| Compound | Space group | Functional | Calculated density [g/cm³] | Decomposition energy ΔE_d (compound minus competing phases) [meV per atom] | Cohesive energy [eV atom⁻¹] | DOS at the Fermi level [per eV per atom] |
|---|---|---|---|---|---|---|
| CsBa3La4Au12Zn4 | P6/mmm, hexagonal | r2SCAN | 9.69 | 28 | 3.60 | 0.67 |